Simulation summary

crystal	system	theory	remark	result
layered hexagonal (held flat) GaN with Ca on 16.7% of the cation sites and Ti on 16.7% of the cation sites	clamped to the wurtzite phase's (0001) plane at +2% biaxial strain, one quasi-random Ga32Ca8Ti8N48 cell	r2SCAN+rVV10	-	cell volume per cation 23.31 Å3; c-to-a ratio 1.412; mean in-plane stress (tensile positive) -9.2 GPa
Ca-doped, O-deficient Pca2_1 HfO2 with Ca on 3.12% of cation sites and O vacancies on 1.56% (charge-compensating) plus 3.12% (uncompensated) of the O sites	mechanically free, single SQS configuration Hf31CaO61, uniform polarization flip, spacer layers turn polar and polar layers turn into spacers	r2SCAN+rVV10	-	cell volume per cation at the saddle point 33.13 Å3; calculated bandgap (at the transition state) 1.64 eV
wurtzite GaN with 4.17% Be and 4.17% Hf on the cation sublattice	stress-free, one Ga44Be2Hf2N48 SQS, most favourable unconstrained ferroelectric reversal path identified in a cell of 48 f.u.	r2SCAN+rVV10	-	cell volume per cation at the saddle point 23.14 Å3; c/a at the transition state 1.638; calculated bandgap (at the transition state) 2.26 eV
wurtzite-type ZnO with beryllium substituted on 25% of the cation sites	(0001) film, -3% biaxial strain, one Zn36Be12O48 SQS, lowest-barrier unconstrained switching path found, 48 f.u.	r2SCAN+rVV10	-	cell volume per cation at the saddle point 20.77 Å3; c/a at the transition state 1.784; calculated bandgap (at the transition state) 2.00 eV
wurtzite AlN with 16.7% Mg and 16.7% Si on the cation sublattice	film orientation (0001), biaxial strain 0%, one Al32Mg8Si8N48 SQS, switching path: uniform, via layered hexagonal	r2SCAN+rVV10	-	cell volume per cation at the saddle point 18.68 Å3; c/a at the transition state 1.426; calculated bandgap (at the transition state) 3.59 eV
orthorhombic antipolar Hf0.5Zr0.5O2 (space group No. 61, Pbca) containing aluminum on 12.5% and molybdenum on 6.25% of its cation sites	no applied stress, one SQS realization with cell contents Hf13Zr13Al4Mo2O64	r2SCAN+rVV10	-	cell volume per cation 32.34 Å3
wurtzite AlN with Ca on 16.7% of the cation sites and Ti on 16.7% of the cation sites	(0001) film at -3% biaxial strain, one quasi-random Al32Ca8Ti8N48 cell, lowest unconstrained path found for polarization reversal in 48 formula units	r2SCAN+rVV10	-	cell volume per cation at the saddle point 23.11 Å3; c/a at the transition state 1.704; calculated bandgap (at the transition state) 1.76 eV
wurtzite GaN with 16.7% Ca and 16.7% Zr on the cation sublattice	film orientation (0001), biaxial strain 0%, one Ga32Ca8Zr8N48 SQS, switching path: uniform, via layered hexagonal	r2SCAN+rVV10	-	cell volume per cation at the saddle point 24.54 Å3; c/a at the transition state 1.500; calculated bandgap (at the transition state) 1.83 eV
polar orthorhombic (Pca21) ZrO2 with Lu on 6.25% of the cation sites and compensating vacancies on 1.56% of the O sites	(111) film at -2% biaxial strain, one quasi-random Zr30Lu2O63 cell, uniform polarization reversal through the tetragonal structure	r2SCAN+rVV10	-	cell volume per cation at the saddle point 33.60 Å3; calculated bandgap (at the transition state) 4.06 eV
gadolinium-doped HfO2 in the polar Pca2_1 phase, Gd on 6.25% of cation sites with compensating V_O on 1.56% of O sites	(111)-oriented film at -2% epitaxial strain, biaxial, one Hf30Gd2O63 special quasirandom structure, uniform switching in which polar layers become spacers and vice versa	r2SCAN+rVV10	4f levels left out	cell volume per cation at the saddle point 33.11 Å3; calculated bandgap (at the transition state) 4.10 eV
polar o-phase (Pca21) Hf0.5Zr0.5O2 containing uncompensated O vacancies at a site concentration of 1.56%	(111) film, -2% biaxial strain, one Hf16Zr16O63 SQS, lowest-barrier unconstrained switching path found, 32 f.u.	r2SCAN+rVV10	-	cell volume per cation at the saddle point 32.83 Å3; calculated bandgap (at the transition state) 1.93 eV
wurtzite GaN with 12.5% Zn and 12.5% Sn on the cation sublattice	zero stress, one Ga36Zn6Sn6N48 SQS supercell, coherent switching path through the planar layered-hexagonal structure	r2SCAN+rVV10	-	cell volume per cation at the saddle point 23.22 Å3; c/a at the transition state 1.425; calculated bandgap (at the transition state) 0.79 eV
indium-doped ZrO2 in the polar Pca2_1 phase, In on 6.25% of cation sites with compensating V_O on 1.56% of O sites	epitaxial constraint: polar phase (001), biaxial strain +2%, orientation of lowest energy for this phase, 1 SQS, Zr30In2O63	r2SCAN+rVV10	-	cell volume per cation 34.80 Å3; mean in-plane stress (tensile positive) 5.8 GPa
polar Pca2₁ Hf0.5Zr0.5O2 with cation-site fractions of 6.25% La and 3.12% W	mechanically free, single SQS configuration Zr15Hf14La2WO64, uniform polarization flip, spacer layers turn polar and polar layers turn into spacers	r2SCAN+rVV10	-	cell volume per cation at the saddle point 34.36 Å3; calculated bandgap (at the transition state) 3.13 eV
C-doped Pca2₁ Hf0.5Zr0.5O2 with C substituting on 1.56% of the anion sublattice and compensating O vacancies on 1.56% of O sites	mechanically free, single SQS configuration Hf16Zr16CO62, uniform polarization flip, spacer layers turn polar and polar layers turn into spacers	r2SCAN+rVV10	-	cell volume per cation at the saddle point 33.66 Å3; calculated bandgap (at the transition state) 2.99 eV
gallium-doped ZrO2 in the polar Pca2_1 phase, Ga on 12.5% of cation sites with compensating V_O on 3.12% of O sites	epitaxial constraint: polar phase (001), biaxial strain +2%, orientation of lowest energy for this phase, 1 SQS, Zr28Ga4O62	r2SCAN+rVV10	the best-oriented polar phase is strongly distorted	cell volume per cation 34.42 Å3; mean in-plane stress (tensile positive) 4.8 GPa
orthorhombic antipolar HfO2 (space group No. 61, Pbca) containing scandium on 9.38% and vanadium on 9.38% of its cation sites	no applied stress, one SQS realization with cell contents Hf26Sc3V3O64	r2SCAN+rVV10	-	cell volume per cation 32.22 Å3
tetragonal (P42/nmc) HfO2 with S on 6.25% of the anion sites	stress-free, Hf32O60S4 cell	r2SCAN+rVV10	the tetragonal cell is distorted, and is tetragonal only on average	cell volume per cation 34.92 Å3
orthorhombic antipolar Hf0.5Zr0.5O2 (space group No. 61, Pbca) containing gallium on 9.38% and vanadium on 9.38% of its cation sites	no applied stress, one SQS realization with cell contents Hf13Zr13Ga3V3O64	r2SCAN+rVV10	-	cell volume per cation 32.40 Å3
strontium-doped Hf0.5Zr0.5O2 in the polar Pca2_1 phase, Sr on 3.12% of cation sites with compensating V_O on 1.56% of O sites	(001)-oriented film at -2% epitaxial strain, biaxial, one Zr16Hf15SrO63 special quasirandom structure, uniform switching in which polar layers become spacers and vice versa	r2SCAN+rVV10	-	cell volume per cation at the saddle point 32.88 Å3; calculated bandgap (at the transition state) 4.26 eV
indium-doped HfO2 in the polar Pca2_1 phase, In on 6.25% of cation sites with compensating V_O on 1.56% of O sites	(111) film, 0% biaxial strain, one Hf30In2O63 SQS, lowest-barrier unconstrained switching path found, 32 f.u.	r2SCAN+rVV10	-	cell volume per cation at the saddle point 33.67 Å3; calculated bandgap (at the transition state) 4.06 eV
wurtzite AlN with 16.7% Mg and 16.7% Ti on the cation sublattice	film orientation (0001), biaxial strain +2%, one Al32Mg8Ti8N48 SQS, switching path: uniform, via layered hexagonal	r2SCAN+rVV10	-	cell volume per cation at the saddle point 19.75 Å3; c/a at the transition state 1.329; calculated bandgap (at the transition state) 0.66 eV
polar orthorhombic (Pca21) HfO2 with uncompensated vacancies on 3.12% of the O sites	(001) film at +2% biaxial strain, Hf32O62 cell, lowest unconstrained path found for polarization reversal in 32 formula units	r2SCAN+rVV10	the saddle is unconfirmed	cell volume per cation at the saddle point 34.22 Å3; calculated bandgap (at the transition state) 1.58 eV
zinc-doped Hf0.5Zr0.5O2 in the polar Pca2_1 phase, Zn on 3.12% of cation sites with compensating V_O on 1.56% of O sites	(001) film, +2% biaxial strain, Zr16Hf15ZnO63 SQS cell, homogeneous polarization switching via Pbcm with O crossing the cation planes	r2SCAN+rVV10	-	cell volume per cation at the saddle point 33.42 Å3; calculated bandgap (at the transition state) 3.47 eV